Computed values

| formula | space group | system | functional | remark | ⁶³Cu anisotropic hyperfine constant b (A∥ = a + 2b) [MHz] |
|---|---|---|---|---|---|
| α-aluminium oxide | R-3c | Cu(i)-La(Al) complex, charge +3, spin 1, about C1 symmetry, nucleus: Cu with 6 O at 1.87 to 1.93 Å and 1 Al at 2.27 Å, part of the defect and with the most spin | HSE06 | transition-metal guests' couplings missed their lab check; the orbital term is left out, and may be large | -9.72 |